First-principles data

When a Zn dopant on a Ga site in In2GaP3 (P21) (site fraction 1/4) is calculated with rev-vdW-DF2 (remark: doubtful: it includes the strain energy of another functional's geometry), the substitution energy is 0.79 eV. We ran HISS+SOC on the In4GaP4As(100) surface (I-4m2) (4.1 Å thick film) and found that its computed band gap is 2.26 eV.